Calculated properties

Calculations on a sheet of YGaI4 (C2/m) (3 layers) with HISS (remark: doubtful: the result may have an error that comes from the set-up or the analysis) yield an electron band mass of 0.62 m0.

Calculations on GeSSe (P21/c) with rev-vdW-DF2 yield an electron band mass of 0.53 m0.

With TASK, we obtain for Se3Sr4Te (I4/mmm) (remark: doubtful) an electron band mass of 0.39 m0.

Calculations on Cd5S3Te2 (R3m) with DFT-r2SCAN (remark: doubtful: the gap is so narrow that the bands may be inverted) yield an electron band mass of 0.10 m0.

Calculations on SnGeSc4Te8 (C222) with rSCAN yield an electron band mass of 0.48 m0.

Calculations on La2O5Sr2 (Cmce) with r²SCAN+D3(BJ)-ATM yield an electron band mass of 1.31 m0.

With DFT-r2SCAN, we obtain for CdMg2S4Zn (C2) an electron band mass of 0.24 m0.

With PBEsol+D3, we obtain for Ba5Bi2O2 (C2/m) an electron band mass of 0.15 m0.

With HSE06+D3, we obtain for TeZn (R-3m) (remark: doubtful) an electron band mass of 0.18 m0. Measurements on TeZn (F-43m) find an electron mass of 0.124 m_e.

Calculations on GeS4Si (P21) with rVV10 yield an electron band mass of 0.90 m0.

With r²SCAN+D3(BJ), we obtain for La4O10PbSn (P2/m) an electron band mass of 0.47 m0.

With DFT-PBEsol, we obtain for InN2Sc (Pmc21) an electron band mass of 0.35 m0.

With DFT-PBEsol, we obtain for an isolated sheet of GeO6Pd2 (C2/m) (2L) an electron band mass of 1.21 m0.

With TM, we obtain for a sheet of BiRhBr6 (C2) (1 layer) an electron band mass of 3.19 m0.

Calculations on Al4BaO8Pb (Pm) with DFT-PBEsol yield an electron band mass of 0.53 m0.

Calculations on Cs3KLi2Sb2 (Pm) with PBEsol+D3 yield an electron band mass of 0.17 m0.